| Compound | System | Theory | Result |
|---|---|---|---|
| gaseous InCl2(Me-amd)⁻ | doublet, anion of: dichloro(N,N'-dimethylacetamidinato)indium | ωB97X-D3(BJ) | shortest center-to-ligand In-Cl distance 2.455 Å; longest centre–ligand distance r_max(In–Cl) 2.514 Å; shortest center-to-ligand In-N distance 2.198 Å; longest centre–ligand distance r_max(In–N) 2.502 Å; θ_Cl-In-Cl 105 degrees; θ_min(Cl–In–N) 93 degrees |
| gaseous InCl2(OPh)⁻ | doublet, anion of: dichloro(phenoxo)indium | ωB97X-D3(BJ) | shortest center-to-ligand In-Cl distance 2.416 Å; longest centre–ligand distance r_max(In–Cl) 2.434 Å; internuclear separation R(In–O) 2.089 Å; θ_Cl-In-Cl 108 degrees; θ_min(Cl–In–O) 102 degrees; widest angle at indium between In–Cl and In–O bonds 108 degrees |